Calculated properties

formula & symmetry & system & method & remark & result \\
\hline
CaZn3O4 & R3m, #160 & - & PBEsol & - & calculated energy band gap 1.00 eV \\
SnCuO2 & - & sheet, +1.6% uniaxial strain along a shortest lattice vector, other dimensions held & PBEsol & doubtful & WF 5.23 eV \\
WNbS2Se2 & P3m1, #156 & (0001) biaxial strain, ε = -1.5% & PBE+D3(BJ) & - & a-axis length 3.237 Å; lattice parameter c 12.40 Å; mass density 7.359 g/cm³; mean nearest-neighbour distance 2.468 Å; d_min(S–first shell) 2.414 Å; maximum first-shell bond length around sulfur 2.435 Å \\
VNI & Cmmm, #65 & under 6 GPa & optB86b-vdW & - & net magnetic moment μ 0.17 Bohr magnetons per atom \\